Simulation summary

We ran r2SCAN on HfZrCo4Si2 (space group No. 123) and found that its highest magnetic moment on any atom is 1.19 Bohr magnetons, its magnetization is 0.44 T, its abs((N_↑ − N_↓)/(N_↑ + N_↓)) at E_F is 100 % and its FM stabilisation energy against the most favourable competing order is 146 meV per magnetic atom.
We ran r2SCAN on InAlN2 (space group No. 33) and found that its volumetric mass density is 5.54 g/cm³ and its cohesive energy is 4.74 eV atom⁻¹.
We ran r2SCAN on CuNiF8 (space group No. 44) and found that its V/N is 10.9 A^3/atom.
We ran r2SCAN on Ni3ScO6 (space group No. 148) and found that its calculated minimum direct band gap is 1.25 eV.
We ran r2SCAN+rVV10 on AuGaTiS4 (space group No. 14) and found that its volumetric mass density is 4.82 g/cm³, its E_compound − E_competing phases is 23 meV/atom, its cohesive energy is 4.37 eV atom⁻¹ and its DOS at the Fermi level is 0.10 per eV per atom.
We ran r2SCAN on Ga2SiO3 (space group No. 1) and found that its V/N is 14.5 A^3/atom.
We ran r2SCAN on In2WO5 (space group No. 4) and found that its calculated minimum direct band gap is 2.09 eV.
When Sn2O (space group No. 129) is calculated with r2SCAN+rVV10, the volumetric mass density is 6.82 g/cm³, the E_compound − E_competing phases is 194 meV/atom, the cohesive energy is 4.04 eV atom⁻¹ and the DOS at the Fermi level is 0.33 per eV per atom.
We ran r2SCAN on LiMn2 (space group No. 139) and found that its bulk modulus K is 47 GPa.
When LiScMg2Cr4Si4 (space group No. 129) is calculated with r2SCAN, the bulk modulus K is 68 GPa.
When Mn4SiO10 (space group No. 84) is calculated with r2SCAN+U, the volumetric mass density is 5.05 g/cm³ and the E_compound − E_competing phases is 44 meV/atom.
We ran r2SCAN+rVV10 on Rh5As2 (space group No. 63) and found that its ΔE_f is -0.37 eV atom⁻¹.